Simulation summary

intermetallic MgTiGa2 [P4/mmm], +1.6% uniaxial deformation along [001], cell otherwise fixed; DFT (PBEsol); density of states within about 0.2 eV of the Fermi energy 0.378 states/eV per atom; mean magnitude of the group velocity on the Fermi surface 5.248 10⁵ m/s; strain energy 2.300 meV/atom; uniaxial stress (tension positive) 2.801 GPa